First-principles data

| formula | case | method | remark | isotropic hyperfine parameter a for ¹¹B [MHz] | ¹¹B anisotropic hyperfine constant b (A∥ = a + 2b) [MHz] |
|---|---|---|---|---|---|
| h-BN | complex of a Si-for-B substitution and a N vacancy, at the measured lattice, charge -1, spin 1/2, about C2 symmetry, nucleus: B with 2 N at 1.43 to 1.48 Å and 1 Si at 1.96 Å, 1.96 Å from the atom with the most spin, mean of 2 alike | r2SCAN on HSE06 geometries | in a test radical the isotropic part was over 25% off the all-electron value | 38.6 | 13.4 |